LC-ωPBE-D3(BJ)/SMD//B3LYP-D4 gives the H3PO4-assisted Si(NH2)2(OH)-NH2 + H2O reaction (aqueous Si–N cleavage, silicon nitride cluster model) (3 additional explicit H₂O, etchant at 1 mol L⁻¹, associative reaction path) (remark: this method missed its lab check) a Gibbs free energy of association of the separated reactants into the reactant complex at 25 °C of -17.7 kJ/mol, an activation free energy from the separated reactants to the first transition state (Si–O bond formation) at 25 °C of 4.1 kJ/mol, a free energy of intermediate 1 (adduct) at 25 °C with respect to the separated reactants of -18.0 kJ/mol, a Gibbs free energy change from the separated reactants to the second intermediate, an adduct, at 25 °C of -77.0 kJ/mol, a free energy at 25 °C of the third activated complex (cleavage of the Si-N bond) with the separated reactants taken as zero of -37.4 kJ/mol and a G(product complex) − G(separated reactants) at 25 °C of -121.6 kJ/mol.
r2SCAN+rVV10 predicts that an anatase-type TiO2–GeO2 superlattice with (001) stacking (alternating 1 and 1 cation planes, zero stress) (remark: not checked against measurements) has an energy relative to 0.5 anatase TiO2 + 0.5 rutile GeO2 of 195.5 meV per formula unit.
rev-vdW-DF2 gives H atom transfer from adsorbed CH3CH(CH2)CH3 to the Al-terminated Al3Ta(110) surface, leaving CH3C(CH2)CH3* a length of the breaking C-H bond in the transition state of 2.03 Å, a rigid-slab imaginary frequency at the first-order saddle point, given as a positive number of 210 cm^-1, a transition-state net Bader charge of the adsorbate of -0.82 e and a zero-point energy correction to the forward activation energy of -0.15 eV.
DFT-PBEsol gives Ce-substituted Pca2₁ ZrO2, 6.25% of cation sites ((111)-oriented film at +2% epitaxial strain, biaxial, one Zr30Ce2O64 special quasirandom structure, uniform switching in which polar layers become spacers and vice versa) (remark: the same calculation in r2SCAN+rVV10 missed its lab check; real films switch at far lower fields) an intrinsic coercive field from the maximum slope of the switching path, forward of 6.0 MV/cm and a backward-switching intrinsic Ec, from the steepest gradient of the energy–polarization path of 6.0 MV/cm.
HSE06//r2SCAN+rVV10 predicts that the removal of one surface atom as H2O(g) on initially clean bixbyite In2O3(111) after adsorption of 3.4 HF/nm² (periodic surface cell, 1.78 nm² in area) (remark: not checked against measurements; a rebuilt layer, which a real surface needn't reach; an upper bound) has a ΔE_rem (minimum over sites found, any ligands supplied by the surface) of 1.13 eV.
ωB97M-V/SMD//B3LYP-D4 with no outer waters predicts that the aqueous conversion of [Ta(HPO4)(OH)3(H2O)2] (distorted octahedral, singlet, ligand bound by 1 phosphoryl O, protonated at phosphoryl O) to [Ta(HPO4)(OH)3(H2O)] (octahedral, singlet, ligand bound by 2 phosphoryl O, protonated at phosphoryl O) (balanced by liquid water; ligand, in any protonation state: phosphate) (remark: not checked against measurements) has a standard Gibbs energy change at 25 °C of -7.0 kJ/mol.
DFT-r2SCAN predicts that tantalum-site ruthenium (Ru_Ta) in ferroelectric LiO3Ta has a ruthenium Bader net charge at a total defect charge of +3 of 2.52 e, a ruthenium Bader net charge at a total defect charge of +2 of 2.42 e, a ruthenium Bader net charge at a total defect charge of +1 of 2.31 e, a ruthenium Bader net charge at a total defect charge of 0 of 2.19 e, a ruthenium Bader net charge at a total defect charge of -1 of 1.95 e and a ruthenium Bader net charge at a total defect charge of -2 of 1.65 e.
DD-RSH-CAM gives a ruthenium interstitial defect (Ru_i) in zincblende GeSi (F-43m) (remark: a lower state may be missing; this method missed its lab check) a sole stable charge state of 0.00 e.
ωB97M-V/SMD//B3LYP-D4 with 12 explicit outer waters predicts that the water-solvated [Ti(C2H5O2)(OH)3] complex (trigonal bipyramidal, singlet, ligand bound by 1 alcohol O and 1 alcohol OH, protonated at coordinated alcohol O; ligand, in any protonation state: ethylene glycol) has a total intrinsic atomic orbital (IAO) charge on the outer waters of 0.05 e.
rev-vdW-DF2//r2SCAN+rVV10 predicts that the reaction O-H* + GaMe3 → O-GaMe2* + CH4 (first ligand exchange) on hydroxylated monoclinic ZrO2(-111), with 2.3 terminal OH, 2.3 bridging OH and 2.3 H2O per nm² (slab model with a 1.33 nm² lateral cell) (remark: r2SCAN+rVV10 missed its lab check on barriers; other bonds change too) has an activation energy with respect to the adsorbed reactant of 0.65 eV and an overall energy barrier including desorption (largest rise from any state to a later one) of 0.65 eV.
RPBE//rev-vdW-DF2 predicts that SiI on Mo(110) with 16.9 preadsorbed Si atoms per nm² (slab area 1.12 × 10⁻¹⁴ cm² per cell) (remark: the same calculation in rev-vdW-DF2 missed its lab check on clean surfaces; the surface itself rearranges) has a formation energy w.r.t. SiH4(g) + HI(g) + H2(g) of -0.71 eV and a weakening of adsorption relative to the clean surface (positive if weaker) of 1.37 eV.
DFT-r2SCAN predicts that C at the Σ3 (111)[1-10] symmetric tilt grain boundary (coherent twin) in fcc Cu (interstitial, 3.01 solute atoms per nm²) (remark: the solute's site lies off the boundary plane) has a smallest distance between an carbon atom and any copper atom of 1.90 Å, a Bader charge of the C solute of -1.01 e and a GB expansion along the plane normal, referenced to the clean GB of 0.19 Å.
r2SCAN+rVV10 gives the ligand transfer F* + AlCl(CH3)2 → Cl* + AlF(CH3)2, which hands Cl to a top Hf atom (originally bonded to 6 F) on HfF4(100) facet (periodic surface cell, 1.52 nm² in area) (remark: this method missed its lab check on barriers; a higher saddle may lie on the way; a lower path may exist) a reaction barrier with respect to the adsorbed reactant of 0.29 eV, an ETS − E_separated reactants of -1.56 eV, a reverse activation barrier relative to the adsorbed products of 0.25 eV and an overall barrier including desorption (largest rise from any state to a later one) of 1.87 eV.
rev-vdW-DF2//r2SCAN+rVV10 gives the O3 adsorption complex on OH-covered amorphous InGaZnO4, with 6.9 OH groups/nm² (molecular adsorption, coverage 0.86 nm⁻²) (remark: not checked against measurements; one small patch, and a learned potential made the glass; the surface is metastable, as it has a lower form; a bond of the surface opens) an E_ads (negative for stable adsorption) of -0.58 eV.
DFT-PBEsol gives adsorbed atomic H on the (111) surface of Pt (Fm-3m) (unreconstructed, with the A step (close-packed, with a square microfacet), on the vicinal (557) surface with terraces 13.6 Å wide, one H per 8.3 Å of step, with H in the terrace's middle, bonded to 1 Pt of the terrace) (remark: not checked against measurements) a relative energy ΔE with respect to the most favorable terrace site of 0.03 eV.
LAK on r2SCAN geometries predicts that a Zn atom (bonded to 4 O at 1.91 to 2.12 Å) in amorphous indium-zinc oxide (1:2 In:Zn) (defect-free, melt-quenched sample 2) (remark: such values missed their lab check; a learned potential made the glass) has a ⁶⁷Zn quadrupolar coupling constant C_Q of 14.5 MHz.
DFT-PBEsol predicts that perovskite SrTiO3 with 1 Zn for Sr in 4 formula units (stress-free, space group Pm, pseudocubic axes a ≤ b ≤ c, single domain at 0 K and fixed strain) (remark: the same calculation in r2SCAN+rVV10 missed its lab check; the cell is polar, so this may be a frozen ferroelectric's response; omits the quantum motion that keeps real SrTiO3 non-polar) has a b-axis large-signal dielectric constant κ for a ±1 MV/cm field swing of 90.0, a field-induced polarization along b at 1 MV/cm of 7.88 μC cm⁻² and an energy-storage density W at E = 1 MV/cm (E ∥ b) of 3.67 J/cm³.
PBE0-D3(BJ)/SMD//B3LYP-D4 predicts that F⁻-assisted hydrolysis of the Si–O bond in SiF3-OSiH3 (SiO2 cluster model) in aqueous solution (3 additional explicit H₂O, etchant at 1 mol L⁻¹, associative reaction path) (remark: this method missed its lab check) has a Gibbs free energy change from the separated reactants to the fourth intermediate (an adduct) at 25 °C of -14.2 kJ/mol, a relative Gibbs energy of intermediate 5 (adduct, 25 °C, separated reactants = 0) of 21.9 kJ/mol, a G(TS6, Si-O breaking) − G(separated reactants) at 25 °C of 24.8 kJ/mol and a G(product complex) − G(separated reactants) at 25 °C of -8.8 kJ/mol.
harmonic transition-state theory on r2SCAN+rVV10//rev-vdW-DF2 gives the reaction Ir(MeCp)(cod)* + O* → Ir(cyclo[C(CH2)CHCHCHCH])(cod)* + OH* on Ir(111) (cod: 1,5-cyclooctadiene) (remark: the same calculation in rev-vdW-DF2 missed its lab check on barriers) a log10 of the forward rate coefficient in s⁻¹ per surface site at 200 °C, for unit coverages of the reactants of 1.8, a log10 of the forward rate coefficient in s⁻¹ per surface site at 300 °C, for unit coverages of the reactants of 3.7, a log10 of the forward rate coefficient in s⁻¹ per surface site at 400 °C, for unit coverages of the reactants of 5.0 and a common logarithm of the rate constant of the back reaction in s⁻¹ per site, at 300 °C and unit coverages of -19.9.
DFT-r2SCAN gives a Zn atom (bonded to 4 O; 3.89 Å from the defect) at an O vacancy holding one H (charge -1; as H on metal; the missing O was bonded to 3 Ga; nearest metals Ga at 1.9 Å, Ga at 1.9 Å, Ga at 2.3 Å, Zn at 3.2 Å and Ga at 3.3 Å) in amorphous gallium-zinc oxide (2:1 Ga:Zn) (remark: such values missed their lab check; a learned potential made the glass; metals trap two of the electrons, and in HSE06 such forms are almost never as stable as charge +1) a ⁶⁷Zn quadrupolar coupling constant C_Q of 33.3 MHz and an EFG asymmetry parameter η of 0.18.
rev-vdW-DF2 with HSE06 band edges gives tin-site boron (B_Sn) in alpha-OSn (μi = μi(pure element) for every species) (remark: an unsure finite-size correction; not checked against measurements) a defect formation energy at mid-gap of -0.30 eV and a q minimizing the formation energy E_f(q) at EF = Eg/2 above the VBM of 1 e.
r2SCAN+rVV10 gives a free-standing (001) film of 12 cation layers cut from polar orthorhombic (Pca21) Hf0.5Zr0.5O2 (polar axis c, Hf and Zr in alternate planes, with 1 × (OH⁻ added on the positive face and H⁺ added on the negative face) per 26 Å² cell) (remark: not checked against measurements) a mean bond length in cation plane 7 from the P+ surface of 2.140 Å, a mean bond length in cation plane 8 from the P+ surface of 2.140 Å, a mean bond length in cation plane 9 from the P+ surface of 2.140 Å, a mean bond length in cation plane 10 from the P+ surface of 2.140 Å, a mean bond length in cation plane 11 from the P+ surface of 2.140 Å and a mean bond length in cation plane 12 from the P+ surface of 2.100 Å.
ωB97X-D3(BJ) gives gaseous HfHF (name: fluorohydridohafnium) an internuclear separation R(Hf–H) of 1.847 Å, an internuclear separation R(Hf–F) of 1.890 Å and a F-Hf-H bond angle of 122 deg.
rev-vdW-DF2 predicts that CHCHCHCHCHO on Ru(0001) has a shortest C-Ru distance (adsorbate C, surface Ru) of 2.06 Å, a shortest H-Ru distance (adsorbate H, surface Ru) of 1.97 Å, a shortest O-Ru distance (adsorbate O, surface Ru) of 2.06 Å, a longest C–C bond in the adsorbed species of 1.45 Å, a C–H bond distance in the adsorbate of 1.15 Å and a C–O bond distance in the adsorbate of 1.31 Å.
DFT-r2SCAN gives P trapped at a vacancy of Ni in NiSi (Pnma) (P coordinated by 5 Ni and 3 Si, one Si displaced from its lattice site onto the Ni sublattice) a lowest of the three local vibrational mode energies of P (host atoms fixed) of 33 meV, a second-lowest of the three local vibrational mode energies of P (host atoms fixed) of 39 meV and a highest vibrational mode energy ħω of P (host atoms fixed) of 47 meV.
LAK + Landauer transport gives the Σ43 (335)[1-10] symmetric tilt grain boundary in rock-salt TiC (remark: the same calculation in r2SCAN missed its lab check on pure metals' clean boundaries) a RA of 21.1 fΩ m², a ⟨R⟩, average electron reflection probability of 87.6 % and a conductance per area from the Landauer formula of 0.04146 ×10¹⁵ S/m².
scalar-relativistic ωB97M-V predicts that a single gas-phase pair of neutral Co and Zr atoms (lowest state found, referenced to the free atoms) (remark: not checked against measurements) has a potential energy of interaction with the atoms 0.6 Å apart of 970.5 eV, a potential energy of interaction with the atoms 0.7 Å apart of 530.5 eV, a potential energy of interaction with the atoms 0.8 Å apart of 292.2 eV, a potential energy of interaction with the atoms 0.9 Å apart of 166.5 eV, a potential energy of interaction with the atoms 1 Å apart of 97.15 eV and a potential energy of interaction with the atoms 1.1 Å apart of 56.88 eV.
optB88-vdW//rev-vdW-DF2 gives the reaction Ti(CH3NCH2)* → Ti* + CH3NCH2* on Si-terminated C49-TiSi2(021) (axes a < c < b) (remark: this method puts whole depositions too far uphill) a ΔrE for separately adsorbed species of 0.44 eV.
LDA on r2SCAN+rVV10 geometries gives a wurtzite-type Al0.67Sc0.33N(0001) capacitor with Ta-terminated TaC(111) electrodes at zero bias (single-domain film of 8 cation layers, zigzag-chain ordering of the minority cation, abrupt interfaces, rocksalt TaC coherently strained to the film) (remark: the same calculation in r2SCAN+rVV10 missed its lab check; carriers spilled into the film in r2SCAN+rVV10, so barriers and fields reflect a pinned band edge, not the interface; includes any change in the interface's bonding) a ΔφBn on switching P from pointing toward the electrode to pointing away from it of 1.09 eV.
rev-vdW-DF2 predicts that HI* + * → H* + I* on Si-terminated tetragonal WSi2(112), with * a surface site has a length of the breaking I-H bond in the transition state of 1.79 Å, a rigid-slab imaginary frequency at the first-order saddle point, given as a positive number of 109 cm^-1, a transition-state net Bader charge of the adsorbate of -0.12 e and a zero-point energy correction to the forward activation energy of -0.05 eV.
PBE0-D3(BJ) gives the gas-phase reaction ScCl2(NHtBu) → ScCl2 + NHtBu a Sc-N internuclear distance to the outgoing ligand in the undissociated reactant of 1.938 Å, a cumulative Wiberg-Mayer bond order of the leaving ligand to the remaining fragment of 1.10, a relaxed force constant of the bond that breaks of 301 N/m, a q_Bader(LG), reactant (LG = leaving group) of -0.55 e and a vertical electronic dissociation energy (unrelaxed fragments) of 404 kJ/mol.
DFT (LDA) predicts that perovskite CaTiO3:Sc,Ta (1 Sc_Ti + 1 Ta_Ti per 8 f.u.) (lowest-energy configuration found, zero stress, space group P1, pseudocubic axes a ≤ b ≤ c, single-domain response at 0 K and constant strain) (remark: the same calculation in r2SCAN+rVV10 missed its lab check; the cell is polar, so this may be a frozen ferroelectric's response; r2SCAN+rVV10 overestimates undoped CaTiO3's permittivity) has a lowest principal static dielectric constant of 127, an intermediate principal static dielectric constant of 157 and a largest principal zero-frequency dielectric constant of 199.